Computed values

DD-PBE0 on HSE06 geometries run on 4H-SiC, Cl–vacancy complex (Cl_C–V_Si), 4H polytype, charge 0, spin 1/2, on the hexagonal site of C and the quasi-cubic site of Si, about C1 symmetry, nucleus: C with 4 Si at 1.88 to 1.90 Å, 2.91 Å from the atom with the most spin finished: isotropic ¹³C hyperfine coupling a = 13.6 MHz, axial ¹³C hyperfine coupling b (A∥ = a + 2b) = 6.28 MHz, net spin on the atom (in its Voronoi cell) = 0.053 electrons